Computed values

We ran transition-state theory on ωB97M-V//PBE0-D3(BJ) on the gas-phase reaction Ru(EtCp)2 + H2O → Ru(EtCp)(OH) + EtCpH (remark: not checked against measurements; the saddle lies below the separated products; the barrier from the reactants' complex may be much higher) and found that its log10 of the rate per molecule in s⁻¹ under 100 Pa of the co-reactant (200 °C) is -20.6, its log10 of the rate per molecule in s⁻¹ under 100 Pa of the co-reactant (300 °C) is -16.5 and its log10 of the rate per molecule in s⁻¹ under 100 Pa of the co-reactant (400 °C) is -13.6.
We ran HSE06+rVV10 on r2SCAN+rVV10 geometries on Fe/GaSe monolayer with one upper-face Se monovacancy (one Fe atom, no substrate) (where it lands from above, in a periodic sheet of 63 atoms) and found that its highest filled level relative to the vacuum (on the atom's side) is -5.55 eV and its lowest empty level relative to the vacuum (on the atom's side) is -3.72 eV.
We ran optB88-vdW//rev-vdW-DF2 on the dissociation of adsorbed SiH3Br into adsorbed SiH3 and Br on Mo(110) (remark: the same calculation in rev-vdW-DF2 missed its lab check; it probably has a faster way to split; no saddle, as the path falls straight to the products) and found that its energy of the proposed path's top above the adsorbed reactant is 0.04 eV and its energy of the proposed path's top relative to the gas-phase reactant is -2.33 eV.
We ran PBE0-D3(BJ)//ωB97X-D3(BJ) on the splitting of a free ScOF molecule into neutral ScF and O fragments (remark: not checked against measurements) and found that its bond dissociation energy at 0 K is 6.63 eV.
We ran ωB97M-V//ωB97X-D3(BJ) on gaseous BOF (name: fluorooxoboron) and found that its change in the cation's energy on relaxing from the neutral's geometry is -0.44 eV.
We ran B3LYP-D4/C-PCM on the first transition state in the aqueous cleavage of the Al-O bond of Al(OH)2(H2O)-OSi(OH)3 (a cluster model of a silicate of Al) by HBr (3 further explicit waters, etchant at 1 mol/L, its parts already together, a path on which the metal first binds the new group; at this point: Al-Br forms and 3 H transfers) and found that its Al-O distance (bond to the leaving group) is 1.891 Å, its magnitude of the imaginary frequency is 613 cm-1, its Al-Br distance (forming bond) is 2.727 Å and its angle between the forming bond and the bond to the leaving group is 172 degrees.
When V_OH defect (one H inside an O vacancy) in a-In-Ga-Zn-O with In:Ga:Zn = 4:2:3 (charge +1, with H bonded to In at 1.83 Å, In at 2.16 Å, and 2.43 Å from the nearest O) is calculated with r2SCAN meta-GGA (remark: a learned potential made the glass; this method's wavenumbers just missed their lab check), the highest harmonic wavenumber of H is 1505 cm-1 and the Bader charge of H is -0.45 e.
We ran ωB97M-V/C-PCM//B3LYP-D4 with no outer waters and a literature proton hydration energy on the reversible dissociation of CH2N4(aq) to CHN4⁻(aq) and H⁺(aq) (ligand, in any protonation state: tetrazolate) (remark: the same calculation in ωB97M-V/SMD missed its lab check) and found that its pKa at 25 °C is 5.7.